Crystal & System & Theory & Result \\
\hline
ZrF4 + SiH2I2 → ZrF3I + SiH2FI TS (ligand exchange, gas phase) & S = 0 pathway & ωB97X-D3(BJ) & interatomic distance R(Si-F) of the incipient bond 1.79 Å; Mayer bond order between the bond-forming Si and F atoms 0.60 \\
the transition state of the gas-phase protolysis SiF(OCH3)3 + CH3OH → Si(OCH3)4 + HF & singlet path & ωB97X-D3(BJ) & Si-F distance (breaking bond) 2.06 Å; Mayer bond order for the Si-F bond being cleaved 0.47; H-O distance (breaking bond) 1.10 Å; Mayer bond order for the H-O bond being cleaved 0.61; interatomic distance R(Si-O) of the incipient bond 1.78 Å; Mayer bond order between the bond-forming Si and O atoms 0.80 \\
gas-phase formation of SiHF3 and CH4 from SiHF2CH3 and HF by protonolysis & - & ωB97X-D3(BJ) & length of the newly formed Si–F bond in the first product 1.58 Å; Mayer bond order of the first product's new silicon–fluorine bond 1.16; Si Hirshfeld charge (first product) 0.61 e; distance between the newly bonded H and C atoms in the second product 1.10 Å; Mayer bond order between the newly bonded H and C atoms in the second product 1.00 \\